| crystal | symmetry | theory | proportion of κL due to wave-like phonon tunnelling at room temperature (Boltzmann equation, r2SCAN) [%] | max/min LTC anisotropy at room temperature (DFT-r2SCAN + BTE) | smallest principal value of the lattice thermal conductivity tensor at room temperature from the Boltzmann transport equation with r²SCAN [W m⁻¹ K⁻¹] | mean phonon Γ/ω at room temperature (r2SCAN BTE) [%] | orientation-averaged phonon thermal conductivity at room temperature from r²SCAN Boltzmann transport calculations [W m⁻¹ K⁻¹] |
|---|---|---|---|---|---|---|---|
| Te3ThTl2 | C2/m | Boltzmann equation in r²SCAN+rVV10 | 13.86 | 1.37 | 0.64 | 3.99 | 0.75 |